Computed values

IrCo<sub>3</sub>Si<sub>2</sub> (space group #26), neutral Ir antisite on the Co site (next to 4 Si), relative to the pure elements, supercell of 24 atoms / PET-OMat-S (machine-learned potential) / E<sub>form</sub>: 0.23 eV
Ca4MgAg3 (space group P4/mmm), neutral O interstitial, 32-atom cell, from the pure elements / r²SCAN / E<sub>form</sub>: -5.10 eV